Simulation summary

We ran BLYP on Ge2InMgPd8Pt2 (I4/mmm) (+3.6% biaxial strain parallel to (001)) and found that its near-Fermi-level density of states (DOS, window half-width ≈ 0.4 eV) is 0.495 states/eV per atom.
When Ba3CrO9Ta2 (P-3m1) is calculated with PBEsol+SOC, the near-Fermi-level density of states (DOS, window half-width ≈ 0.4 eV) is 0.158 states/eV per atom, the largest local spin magnetic moment μ_spin is 2.280 μB and the max. abs. orbital moment on a single atom is 0.029 μB.
We ran LDA on Sc6Bi2SbTe3 (C2/m) (-3% biaxial strain in the (001) plane) and found that its near-Fermi-level density of states (DOS, window half-width ≈ 0.4 eV) is 0.552 states/eV per atom.
We ran WC on B12Zr (Fm-3m) (+2.4% biaxial strain parallel to (111)) and found that its near-Fermi-level density of states (DOS, window half-width ≈ 0.4 eV) is 0.105 states/eV per atom.
We ran HSE06 on CCd3Hf9N2 (P-3m1) and found that its near-Fermi-level density of states (DOS, window half-width ≈ 0.4 eV) is 0.391 states/eV per atom.
When Mn2GaS4 (Fd-3m) is calculated with r2SCAN (remark: not the ground state), the near-Fermi-level density of states (DOS, window half-width ≈ 0.4 eV) is 0.342 states/eV per atom, the spin polarization P close to the Fermi level is 92.49 %, the Voigt–Reuss–Hill shear modulus is 33.38 GPa, the Hill-averaged Young's modulus is 88.53 GPa, the stiffness matrix element C11 is 112.5 GPa and the stiffness matrix element C12 is 71.12 GPa.
When NiPt2 (Immm) (AFM stacking of FM (110) layers) is calculated with PBEsol, the near-Fermi-level density of states (DOS, window half-width ≈ 0.4 eV) is 1.774 states/eV per atom, the largest local spin magnetic moment μ_spin is 0.002 μB and the relative energy E_rel (FM-initialized state taken as zero) is 19.99 meV per Ni atom.
When Mg2O6ScW (R3) (R3 site ordering, fraction of unlike pairs = 25%) is calculated with PBEsol, the near-Fermi-level density of states (DOS, window half-width ≈ 0.4 eV) is 0.606 states/eV per atom and the energy relative to the R3 ordering with 100% unlike pairs is -0.988 meV atom⁻¹.
We ran OFR2 on ZrTiSe2Te2 (P-3m1) and found that its near-Fermi-level density of states (DOS, window half-width ≈ 0.4 eV) is 0.412 states/eV per atom.
We ran HSE06 on URe2 (Cmcm) (+1% biaxial strain in the (001) plane) and found that its near-Fermi-level density of states (DOS, window half-width ≈ 0.4 eV) is 0.950 states/eV per atom.
We ran LDA on ordered YAs0.5Sb0.5 (P-6m2) and found that its near-Fermi-level density of states (DOS, window half-width ≈ 0.4 eV) is 0.205 states/eV per atom.
When Sn3Ge7Si2 (Cm) is calculated with SCAN, the near-Fermi-level density of states (DOS, window half-width ≈ 0.4 eV) is 0.100 states/eV per atom.